the gas-phase reaction InCl2(NEtMe) → InHCl2 + MeN=CHMe by PBE0-D3(BJ) -> transition-state imaginary wavenumber (magnitude) 892 cm-1, interatomic distance between carbon and hydrogen in the transition state, for the bond that breaks 1.604 Å, interatomic distance between indium and nitrogen in the transition state, for the bond that breaks 2.179 Å, In-H distance of the forming bond at the TS 1.909 Å
MoOCl4 adsorbed on bare NiSi(010), in the setting Pnma, whose b is the shortest axis, coverage 0.89 per nm², intact by r2SCAN+rVV10 (remark: the thin slab distorts; the surface is metastable, as it has a lower form; at best metastable, as a reacted form is lower in r2SCAN+rVV10) -> substrate deformation energy E_def,sub 0.43 eV, molecular deformation energy on adsorption 3.16 eV, interaction energy of the deformed adsorbate and surface -7.92 eV, nonlocal vdW term of the adsorption energy -0.66 eV, ΔZPE_ads 0.02 eV, highest harmonic wavenumber of the adsorbate 759 cm-1
antiperovskite AlLa3N (Pm-3m), r2SCAN-optimized geometry by r2SCAN + Boltzmann transport with a constant mean free path (remark: not checked against measurements; without dispersion, so weakly bound layers or chains may lie too far apart) -> transverse orbital magnetoresistance ratio averaged over three axes for field times mean free path of 100 T nm 1.3 %, transverse orbital magnetoresistance ratio averaged over three axes for field times mean free path of 1000 T nm 26 %, orbital Δρ/ρ (B ∥ I, three-axis average, Bℓ = 100 T nm) 0.46 %, orbital Δρ/ρ (B ∥ I, three-axis average, Bℓ = 1000 T nm) 4.9 %
the gas-phase dissociative electron attachment e⁻ + WF5(NHtBu) → WF4(NHtBu)⁻ + F by r2SCAN-D4//ωB97X-D3(BJ) (remark: not checked against measurements) -> Eth (thermochemical, 0 K) 3.52 eV
Mo (Im-3m), B–vacancy complex, B–Mo coordination number 13, vacancy formation term included, B chemical potential of α-rhombohedral boron by PBEsol on rescaled r2SCAN geometries (remark: not checked against measurements) -> heat of solution without zero-point correction 1.89 eV
hydrogenated amorphous silicon carbonitride (a-SiCN:H, 21 at.% H, Si46N32C26H28 cell), one HF molecule, deepest energy well in a single cell, centered 2.01 Å from the closest atom of the undisturbed matrix, with a closest contact of 1.62 Å between H and N by r2SCAN+rVV10 (remark: not checked against measurements; the glass is a bond-switching model; for the intact gas, which may also react with the glass) -> energy of solution from the gas phase (negative if energetically favourable) -0.79 eV, ZPE correction to the solution energy 0.06 eV
a-SiO2 (4.1 OH/nm²), reaction [C2H3O2]* + Hf(NO3)4 → NO3* + [C2H3O2]Hf(NO3)3 at a full inhibitor layer of acetic acid (bound by AcOH + OH* → C2H3O2* + H2O; 3.4 per nm²), less one molecule per cell,, 1.45 nm² supercell, gas pressure 10 Pa by transition-state theory on rev-vdW-DF2//r2SCAN+rVV10 (remark: not checked against measurements; one patch of a glass that a learned potential made; the slab has a lower form; with estimated vibrations) -> base-10 logarithm of the unimolecular rate constant from the adsorbed state in s⁻¹ at 250 °C -7.3
gas-phase reaction Sb(NiPr2)3 → Sb(NHiPr)(NiPr2)2 + propene by transition-state theory on ωB97M-V//PBE0-D3(BJ) (remark: not checked against measurements) -> log10 of the high-pressure-limit rate constant in s⁻¹ at 200 °C -16.7, log10 of the high-pressure-limit rate constant in s⁻¹ at 300 °C -11.5, log10 of the high-pressure-limit rate constant in s⁻¹ at 400 °C -7.8
Cu2O(100) with 5.6 bridging OH per nm² (a model of copper's native oxide), dicarbonyl(cyclopentadienyl)cobalt adsorbed, 1.43 nm² cell by transition-state theory on rev-vdW-DF2//r2SCAN+rVV10 (remark: not checked against measurements) -> Arrhenius desorption activation energy of the intact molecule at 250 °C 0.55 eV, log10 of the molecular desorption rate constant in s⁻¹ at 150 °C 10.6, log10 of the molecular desorption rate constant in s⁻¹ at 250 °C 11.9, log10 of the molecular desorption rate constant in s⁻¹ at 350 °C 12.7
amorphous MoO3 with 4.1 OH per nm² (a model of molybdenum's native oxide), carrying the product of O-H* + MoO2Cl2 → O-MoO2Cl* + HCl, reaction MoO2Cl* + H2 → MoHOCl(OH)*, 1.46 nm² supercell, gas pressure 10 Pa by transition-state theory on HSE06-D3(BJ)//r2SCAN+rVV10 (remark: not checked against measurements; one patch of a glass that a learned potential made; the precursor's own reaction is doubtful; the product can fall back, so it assumes a further step that takes 1 s) -> common logarithm of the net per-site reaction rate in s⁻¹ at 150 °C, competition from other reactions ignored -15.5, common logarithm of the net per-site reaction rate in s⁻¹ at 250 °C, competition from other reactions ignored -12.7, common logarithm of the net per-site reaction rate in s⁻¹ at 350 °C, competition from other reactions ignored -12.2, common logarithm of the net per-site reaction rate in s⁻¹ at 450 °C, competition from other reactions ignored -12.0
AlN in the NaCl (B1) structure containing 45.8% scandium on the metal sites, fully relaxed, single Al26Sc22N48 SQS by r2SCAN+rVV10 -> a-axis lattice parameter 4.272 Å
bixbyite In2O3 (Ia-3), magnesium replacing indium, charge +1, spin 1, on the In site with 6 O at a mean 2.19 Å, about C1 symmetry, nucleus: O with 1 Mg at 2.08 Å and 3 In at 2.19 to 2.32 Å, 3.39 Å from the atom with the most spin by r2SCAN on HSE06 geometries (remark: a lower, rearranged state exists; in a test radical the isotropic part was over 25% off the all-electron value) -> a_iso(¹⁷O) -23.5 MHz, ¹⁷O axial hyperfine parameter b with A∥ = a + 2b -21.1 MHz